| Formula | Space group | Case | Functional | Specific surface energy [J/m2] |
|---|---|---|---|---|
| In2SnS | I-42d | (110) face, film 8.8 angstroms in thickness | PBEsol | 0.39 |